Computed values

crystal & space group & system & theory & remark & formation energy with the Fermi level at midgap [eV] \\
\hline
ZnO & P63mc & interstitial H, in the growth that favours it most & r2SCAN with HSE06 band edges & - & 0.46 \\
Zn2GaO2N & Cmc21 & O on N's site, in equilibrium with the phases into which the crystal would decompose & r2SCAN with HSE06 band edges & further charges may be stable & -1.06 \\
Na4PbO4 & P-1 & Al on Pb's site, in the growth that favours it most & r2SCAN with HSE06 band edges & - & 0.68 \\
SrZn2O3 & Immm & Al on Zn's site, in the growth that favours it most & r2SCAN with HSE06 band edges & further charges may be stable & -0.39 \\
Bi1 Cu1 O1 Se1 & P4/nmm & Pb substitutional on Bi, in the growth that favours it most & r2SCAN with HSE06 band edges & - & -0.04 \\
BaGeSi3O9 & P-6c2 & Al on Si's site, in the growth that favours it most & r2SCAN with HSE06 band edges & further charges may be stable & 0.68 \\
Ba3 Hf2 O7 & I4/mmm & Al substitutional on Hf, in the growth that favours it most & r2SCAN with HSE06 band edges & further charges may be stable & 0.03 \\
Ag2 Ba1 F6 Pd1 & C2/m & Ba-on-Ag antisite, in the growth that favours it most & r2SCAN with HSE06 band edges & further charges may be stable & 1.78 \\
Ag2 O7 W2 & P-1 & Cr substitutional on W, site 2i at 0.23 0.25 0.72, in equilibrium with the phases into which the crystal would decompose & r2SCAN with HSE06 band edges & - & 0.97 \\
Cs3 Li1 O16 Ti7 & P1 & Nb substitutional on Ti, site 1a at 0.28 0.4 0.37, in the growth that favours it most & r2SCAN with HSE06 band edges & - & -1.26 \\
ZrNBr & R-3m & Gd on Zr's site, in the growth that favours it most & r2SCAN+rVV10 with HSE06 band edges & - & 0.85 \\
Ba3 O12 Sr1 W2 Zn2 & R3m & Ho substitutional on Sr, in the growth that favours it most & r2SCAN with HSE06 band edges & further charges may be stable & 0.66 \\
orthorhombic perovskite BaTiO3 & - & Mn substitutional on Ti, in the growth that favours it most & r2SCAN with HSE06 band edges & By its imaginary polar vibration the perfect crystal would distort at 0 K, and these numbers are for the undistorted form & 0.65 \\
ZrW2O8 & P213 & Nb on Zr's site, in the growth that favours it most & r2SCAN with HSE06 band edges & - & -0.37 \\
cubic SnO2 & Pa-3 & Sb substitutional on Sn, in the growth that favours it most & r2SCAN with HSE06 band edges & further charges may be stable & -1.22 \\
Aurivillius-phase Bi2W2O9 & Pbcn & Sn substitutional on Bi, in the growth that favours it most & r2SCAN with HSE06 band edges & - & 0.65 \\
As26 Ga27 N1 & P1 & C substitutional on N, in the growth that favours it most & r2SCAN with HSE06 band edges & - & -0.03 \\
ordered Mg0.125Cd0.875O & P3m1 & Cl substitutional on O, site 1b at 1/3 2/3 0.89, in the growth that favours it most & r2SCAN with HSE06 band edges & further charges may be stable; Its formation energy is below zero at every Fermi level, so either the crystal takes up this defect in bulk, or a competing phase that would limit it isn't listed & -1.10 \\
Ba1 Mg3 N4 Ti1 & Cm & Al substitutional on Ti, in the growth that favours it most & r2SCAN with HSE06 band edges & further charges may be stable & 0.31 \\
B2 Ba4 N4 O1 & Cmce & La substitutional on Ba, site 8f at 0 0.19 0.31, in the growth that favours it most & r2SCAN with HSE06 band edges & further charges may be stable & -0.33 \\
O6 Sc3 Y1 & Ia-3 & Mn substitutional on Sc, in the growth that favours it most & r2SCAN with HSE06 band edges & further charges may be stable & 0.88 \\
MgSO4·H2O & C2/c & H vacancy, in the growth that favours it most & r2SCAN with HSE06 band edges & - & 0.09 \\
triclinic BiNbO4 & - & F substitutional on O, site 2i at 0.46 0.17 0.86, in the growth that favours it most & r2SCAN with HSE06 band edges & further charges may be stable & -0.45 \\
Lu2 O11 Ti4 & C2/c & Lu self-interstitial, in the growth that favours it most & r2SCAN with HSE06 band edges & further charges may be stable & -1.60 \\